r2SCAN gives AlGaRb2Sn4 (P2_1) a B0 of 36 GPa.
r2SCAN with spin-orbit coupling predicts that LuBiB15C11N15H26Te3 (P1) has a spin splitting at the top of the valence band with the r2SCAN meta-GGA of 0.000 meV, a linear spin-splitting coefficient at the valence band maximum (r2SCAN) of 0.06 eV Å, a r2SCAN Rashba fraction of the VBM spin texture of 50 %, a fraction of the valence-band-edge spin texture along a single axis (r2SCAN) of 100 % and an overall single-axis fraction of the VBM spin texture (r2SCAN) of 53 %.
r2SCAN+rVV10 predicts that BaGe2N5P (Pna2_1) has a modulus of rigidity (G) of 74 GPa and a Young's modulus of 191 GPa.
r2SCAN gives Mg5PdY (Cmcm) (spin-orbit: if heavy) a r2SCAN resistivity of a square wire of width 8 nm at 300 K, including any spin-orbit correction of 17.0 μΩ cm.
r2SCAN gives HfO7P2 (P2_12_12_1) an εs of 7.5.
r2SCAN predicts that MgNb2O4 (P6_3/mmc) has an ε_inf of 7.86, a lowest zone-centre optical mode frequency of 29 cm⁻¹ and a max. Gamma-point phonon frequency (incl. LO/TO splitting) of 788 cm⁻¹.
r2SCAN+rVV10 predicts that CsH3Sn (R3m) has a net magnetization of 0.00 μB per atom.
r2SCAN gives Al3AuK2Te6 (C2/c) a formation enthalpy of -0.77 eV atom⁻¹.
r2SCAN gives CdCu5Se4Sn2Te4 (P-42m) a ρ of 5.94 g/cm^3, an E_hull (compound itself excluded from the hull) of 35 meV atom⁻¹, an atomization energy per atom of 3.17 eV atom⁻¹ and a DOS at EF of 0.31 per eV per atom.
r2SCAN+rVV10 gives Sb2Se (P-3m1) a ρ of 6.15 g/cm^3, an E_hull (compound itself excluded from the hull) of 20 meV atom⁻¹, an atomization energy per atom of 2.90 eV atom⁻¹ and a DOS at EF of 0.04 per eV per atom.
HSE06 predicts that MnGeO4 (Pmn21) has a computed energy gap of 2.10 eV.
r2SCAN gives CN2NaTa2(01-12) (P-3m1) an E_vac − EF of 3.10 eV.
r2SCAN predicts that Be6O31Pb2Sr7Ti8 (C2) has a ρ of 5.39 g/cm^3, an E_hull (compound itself excluded from the hull) of 38 meV atom⁻¹ and an atomization energy per atom of 6.23 eV atom⁻¹.
DD-RSH-CAM with spin-orbit coupling gives orthorhombic Ba2O4Si (Pnma) a computed energy gap of 8.17 eV.
isotropic Eliashberg theory in r2SCAN gives MoSiV2 (P4_2/mmc) (spin-orbit: if heavy) an isotropic Migdal–Eliashberg critical temperature of 0.7 K.
r2SCAN+rVV10 predicts that InSeTe (P2_1/c) has a modulus of rigidity (G) of 13 GPa and a Young's modulus of 33 GPa.